Compound & Space group & Functional & Result \\
\hline
orthorhombic V-W-Mo compound V6W5Mo & No. 71 & r2SCAN & elastic stiffness constant C11 333 GPa; elastic stiffness constant C12 187 GPa; elastic stiffness constant C13 244 GPa; elastic stiffness constant C22 393 GPa; elastic stiffness constant C23 186 GPa; elastic stiffness constant C33 331 GPa \\
trigonal Tl2ReF6 (thallium rhenium fluoride) & No. 164 & r2SCAN & elastic stiffness constant C11 51.7 GPa; elastic stiffness constant C12 30.1 GPa; elastic stiffness constant C13 25.7 GPa; elastic stiffness constant C33 42.3 GPa; elastic stiffness constant C44 12.8 GPa; elastic stiffness constant C14 -2.3 GPa \\